DFT results

B3LYP-D4/C-PCM gives the first transition state in the aqueous cleavage of the Si-C bond of Si(CH2SiH3)2F-CH2SiH3 (a cluster model of SiC or SiCO) by OH⁻ (3 further explicit waters, etchant at 1 mol/L, associative path; at this point: Si-O forms) a Si-C distance (bond to the leaving group) of 1.869 Å, a magnitude of the imaginary frequency of 95 cm-1, a Si-O distance (forming bond) of 2.835 Å and an angle between the forming bond and the bond to the leaving group of 80 degrees.

ωB97X-D3(BJ) gives gaseous SiMe(SH) (name: methyl(sulfanyl)silicon) a Si-C distance of 1.898 Å, a Si-S distance of 2.123 Å and a C-Si-S angle of 96 degrees.

B3LYP-D4/C-PCM gives the first transition state in the aqueous cleavage of the Si-C bond of Si(CH2SiH3)2(OH)-CH2SiH3 (a cluster model of SiC or SiCO) by HF2⁻ (3 further explicit waters, etchant at 1 mol/L, associative path; at this point: Si-F forms) a Si-C distance (bond to the leaving group) of 1.871 Å, a magnitude of the imaginary frequency of 41 cm-1, a Si-F distance (forming bond) of 2.493 Å and an angle between the forming bond and the bond to the leaving group of 82 degrees.

PBE0-D3(BJ) predicts that gaseous Si(vinyl)(OMe)3 has a Si-C distance (centre to ligand) of 1.846 Å, a shortest Si-O distance (centre to ligand) of 1.627 Å, a longest Si-O distance (centre to ligand) of 1.638 Å, an intrinsic atomic orbital charge on the central Si of 1.68 e and a Bader charge on the central Si of 3.18 e.

ωB97X-D3(BJ) predicts that the homogeneous gas-phase silylation step SiCl(CH3)3 + Si2H6 → CH3SiCl(CH3)SiH3 + SiH3CH3 has a Si-C distance (reacting bond in the first reactant) of 1.86 Å, a Si-C Mayer bond order (reacting bond in the first reactant) of 1.15, a Hirshfeld charge on the Si in the first reactant of 0.39 e, a Si-Si distance (reacting bond in the second reactant) of 2.33 Å, a Si-Si Mayer bond order (reacting bond in the second reactant) of 0.95 and a Hirshfeld charge on the Si at the reaction site in the second reactant of 0.2 e.

B3LYP-D4/C-PCM gives the first transition state in the aqueous cleavage of the Si-C bond of Si(OH)3-CH2NH2 (a cluster model of a low-k film, as made or after a plasma) by F⁻ (3 further explicit waters, etchant at 1 mol/L, associative path; at this point: Si-F forms) a Si-C distance (bond to the leaving group) of 1.937 Å, a magnitude of the imaginary frequency of 185 cm-1, a Si-F distance (forming bond) of 2.110 Å and an angle between the forming bond and the bond to the leaving group of 168 degrees.

B3LYP-D4/C-PCM gives the second transition state in the aqueous cleavage of the Si-C bond of Si(OH)3-CH(SiH3)2 (a cluster model of SiC or SiCO) by acid hydrolysis with H3O⁺ (3 further explicit waters, etchant at 1 mol/L, dissociative path; at this point: Si-C breaks) a Si-C distance (bond to the leaving group) of 2.446 Å and a magnitude of the imaginary frequency of 97 cm-1.

B3LYP-D4/C-PCM predicts that the intermediate in the aqueous cleavage of the Si-C bond of Si(OH)2F-CH3 (a cluster model of a low-k organosilicate) by HF (3 further explicit waters, etchant at 1 mol/L, associative path; at this point: adduct) has a Si-C distance (bond to the leaving group) of 1.868 Å.

B3LYP-D4/C-PCM predicts that the intermediate in the aqueous oxidation of the Si-C bond of SiF3-CH3 (a cluster model of a low-k organosilicate) by peracetic acid (3 further explicit waters, etchant at 1 mol/L, multistep oxidation; at this point: adduct) has a Si-C distance (bond to the leaving group) of 1.884 Å.

B3LYP-D4/C-PCM gives the third transition state in the aqueous cleavage of the Si-C bond of SiF3-CH3 (a cluster model of a low-k organosilicate) by HF2⁻ (4 further explicit waters, etchant at 1 mol/L, associative path; at this point: Si-C breaks and 3 H transfers) a Si-C distance (bond to the leaving group) of 2.196 Å and a magnitude of the imaginary frequency of 1297 cm-1.

ωB97X-D3(BJ) predicts that the vapor-phase conversion of SiHCl3 and Al(C2H5)3 into SiHCl2CH2CH3 and Al(C2H5)2Cl by exchange of ligands has a Si-C distance (new bond in the first product) of 1.85 Å, a Si-C Mayer bond order (new bond in the first product) of 1.10, a Hirshfeld charge on the Si in the first product of 0.36 e, a Al-Cl distance (new bond in the second product) of 2.11 Å, a Al-Cl Mayer bond order (new bond in the second product) of 1.14 and a Hirshfeld charge on the Al in the second product of 0.56 e.

ωB97X-D3(BJ) predicts that the transition state of the gas-phase reaction Hf(CH3O)3Cp + Si(NH2)4 → Hf(CH3O)3(NH2) + Si(NH2)3(cyclo[CHCHCHCHCH]) (singlet path, step 2 of 2; second reactant: a molecular model of an amino group; surface modeled: silicon nitride) (remark: another of the model's groups binds in the highest saddle, which may lie too low) has a Si-C distance (bond that the reaction forms) of 1.90 Å and a Si-C Mayer bond order (bond that the reaction forms) of 0.93.

B3LYP-D4/C-PCM predicts that the intermediate in the aqueous cleavage of the Si-C bond of Si(OH)3-CH2SiH3 (a cluster model of SiC or SiCO) by acid hydrolysis with H3O⁺ (6 further explicit waters, etchant at 1 mol/L, direct path with no adduct; at this point: with the bond whole) has a Si-C distance (bond to the leaving group) of 2.103 Å.

B3LYP-D4/C-PCM predicts that the first intermediate in the aqueous cleavage of the Si-C bond of SiF3-CH3 (a cluster model of a low-k organosilicate) by F⁻ with NH4⁺ (3 further explicit waters, etchant at 1 mol/L, its parts already together, associative path; at this point: adduct) has a Si-C distance (bond to the leaving group) of 1.858 Å.

B3LYP-D4/C-PCM gives the first intermediate in the aqueous cleavage of the Si-C bond of SiF3-CH3 (a cluster model of a low-k organosilicate) by HF (6 further explicit waters, etchant at 1 mol/L, associative path; at this point: adduct) a Si-C distance (bond to the leaving group) of 1.857 Å.

ωB97X-D3(BJ) predicts that gaseous Si(vinyl)2 (name: divinylsilicon) has a Si-C distance (center to ligand) of 1.876 Å and a C-Si-C angle of 100 degrees.